DFT results

HfSnSeS3, sheet, +1.6% uniaxial strain in its plane, at right angles to a shortest lattice vector
functional: PBE
remark: doubtful: the gap is so narrow that the bands may be inverted
CBM effective mass: 0.37 mₑ

ordered Se₁.₅S₅.₅As [P1̄], -1.6% uniaxial strain along [001]
functional: PBE+D3(BJ)
remark: doubtful
CBM effective mass: 0.50 mₑ

Si2N2O [Cmc21], -1.6% biaxial strain in the (001) plane
functional: r²SCAN
CBM effective mass: 0.46 mₑ

monoclinic GaInO₃
functional: LDA
CBM effective mass: 0.19 mₑ

Li₂SbNbO₆ [Amm2]
functional: AM05
remark: doubtful
CBM effective mass: 0.81 mₑ

W₂TeO₉ [Cmmm], +4.5% shear strain between [100] and [001]
functional: WC
remark: doubtful
CBM effective mass: 0.20 mₑ

PbCdSi₂O₇ [C2]
functional: PBEsol
CBM effective mass: 0.37 mₑ

BaCaMgTeO6 [F-43m], on the lattice of BaSrMgTeO6
functional: PBEsol
CBM effective mass: 0.35 mₑ

rock-salt KH
functional: PBEsol
CBM effective mass: 0.50 mₑ

BeAl2O4 [Pnma]
functional: MS2
CBM effective mass: 0.40 mₑ

ordered ZnSe₀.₅Te₀.₅ [P2]
functional: PBEsol
CBM effective mass: 0.06 mₑ

Zr₂PbBaO₆ [Cm], -2.25% biaxial strain in the (100) plane, other dimensions held
functional: PBEsol
CBM effective mass: 0.59 mₑ

InI3, sheet
functional: r²SCAN
CBM effective mass: 1.31 mₑ

Ti₂PbBaO₆ [Amm2], on the lattice of BaPbSn2O6
functional: PBEsol
CBM effective mass: 1.25 mₑ

SnPbO₂ [P4mm], +0.5% uniaxial strain along [110]
functional: LDA
CBM effective mass: 0.24 mₑ

AlScGaInS₆ [R3]
functional: WC
CBM effective mass: 0.50 mₑ

In₂ZnO₄ [Pnma], -2.4% uniaxial strain along [100]
functional: PBEsol
CBM effective mass: 0.23 mₑ

Sn₂MgBaO₆ [P4/mmm]
functional: PBEsol
CBM effective mass: 0.19 mₑ

C40 CrSi₂, +2.4% uniaxial strain along [0001], other dimensions held
functional: r²SCAN
CBM effective mass: 0.89 mₑ
expt.: unstrained CrSi2 (C40, P6222): electron mass 7 m_e (density-of-states, approximate)

zinc-blende GaAs, -3% uniaxial strain along [001], other dimensions held
functional: PBE
remark: doubtful: the gap is so narrow that the bands may be inverted
CBM effective mass: 0.02 mₑ
expt.: unstrained GaAs (cubic (Td), F-43m): electron mass 0.066 m_e (single crystal)

FeAsS [P2₁/c], -3% biaxial strain in the (100) plane
functional: LDA
CBM effective mass: 2.19 mₑ

ZrMgO₃ [Cm], -3.6% biaxial strain in the (001) plane
functional: PBE
remark: doubtful
CBM effective mass: 1.49 mₑ

Ge2SnN4 [P21/m]
functional: PBE
CBM effective mass: 0.17 mₑ

Mg₃HgS₂Se₂ [Cmm2]
functional: AM05
CBM effective mass: 0.17 mₑ